Computed values

[r²SCAN] BePtBr₆ [No. 1], (1-10) face: specific surface energy = 0.0 J/m^2
[HSE] LiZn₆Mo₁₆TcO₅₆ [No. 1]: calculated band gap Eg = 1.9 eV
[r²SCAN] Nd₁₅Al₁₆O₄₈ [No. 155]: shear modulus μ = 110 GPa, modulus of elasticity = 279 GPa
[RPBE] eta2-CuAl [C2/m], (10-1) surface: specific surface energy = 1.1 J/m^2
[r2SCAN+rVV10] Sr₁₀Sb₂Te₇ [No. 119]: magnetic moment per atom = 0.0 Bohr magnetons per atom
[r2SCAN+rVV10] Cs₂SnTeS₄ [No. 140]: magnetic moment per atom = 0.0 Bohr magnetons per atom
[DD-r2SCANH with spin-orbit coupling] IrPS [No. 198]: calculated band gap Eg = 2.5 eV
[r2SCAN+U+rVV10] NiTcSbO₇ [No. 147]: density ρ = 4.93 g cm⁻³, ΔE vs. competing phases = 48 meV/atom
[GGA-PBEsol] YIrAl₂ [No. 63], compare: mixture: PBEsol equilibrium volume = 18.60 A^3/atom, formation energy calculated with the PBEsol functional = -0.836 eV/atom
[r²SCAN] Th₂CuAl [No. 38], (013) face: specific surface energy = 1.2 J/m^2
[LAK] Ba₂₄Ca₂₄Mg₂₃Si₃P₄₆ [No. 8]: formation energy from the elements = -1.2 eV/atom
[r2SCAN+rVV10] In₂AlAs₃ [No. 36]: average volume per atom = 26 A^3/atom